Calculated properties

1. monoclinic lithium lutetium niobium oxide LiLu2NbO6 [P21/c]: DFT (PBEsol) conduction-band effective mass 1.22 m₀
2. orthorhombic copper cadmium tin telluride Cu2CdSnTe4 [Ama2]: SevenNet-l3i5 (machine-learned potential) bulk modulus B0 42 GPa
3. Mn4WIn3 [P4/mmm]: DFT (PBEsol) formation enthalpy 0.20 eV/atom
4. orthorhombic Ti5MoFe6 intermetallic [Immm], [100] axis strained uniaxially by +3.6%: r2SCAN meta-GGA (remark: doubtful) net magnetization 0.19 μB/atom